Simulation summary

Calculations on a surface Y atom (bonded to 5 O, and to 2 O of the adsorbate; 1.4 Å below the adsorbate-free surface's top heavy atom) beside reacted acetylacetone (enol) (split into C5H7O2 (on Y) and H (on O)) on fluorinated bixbyite-type Y2O3(111) with 3.1 F atoms/nm² in bridge sites (coverage 0.52 per nm²) with r²SCAN ΔSCF on r²SCAN+rVV10 geometries (remark: its lab check passed, but had no case like this; its calibration, in a metal, may not carry over; other products may be lower; less sure for a transition metal in a compound) yield an Y 3d5/2 BE (vs. E_vac of the adsorbate-free surface, one-point calibration to experiment) of 161.41 eV.